Compound & Symmetry & System & Theory & Remark & Effective activation energy at 300 °C of diffusion by the W antisite-vacancy pair, formation plus migration (in the basal plane) [eV] & Effective activation energy at 300 °C of diffusion by the divacancy, formation plus migration (in the basal plane) [eV] \\
\hline
hexagonal WAl$_{5}$ & P6$_{3}$22, No. 182 & Al-rich by 0.2 at.% & PBEsol + dilute-defect thermodynamics & the same calculation in r2SCAN missed its lab check on diffusion in compounds; a lower path may exist & 6.33 & 5.88 \\